Simulation summary

Task: estimate the DFT-HSE06 result for orthorhombic BaSr2PbS4 [Imma, #74].
Answer: computed least direct gap 3.26 eV, computed band gap with spin-orbit coupling 2.86 eV and computed least direct gap with spin-orbit coupling 2.86 eV

Task: estimate the DFT-r2SCAN result for orthorhombic Ag2Au8Zn3 [Cmmm, #65].
Answer: interband ε2 (0.5 eV) 101, interband ε2 (0.75 eV) 53, interband ε2 (1 eV) 36, interband ε2 (1.25 eV) 24, interband ε2 (1.5 eV) 16 and interband ε2 (2 eV) 9.1